DFT results

| Crystal | Space group | Method | Lowest optical phonon at the zone centre (negative if imaginary) [cm⁻¹] |
|---|---|---|---|
| LiIn₃ | I4/mmm | HISS | 62.78 |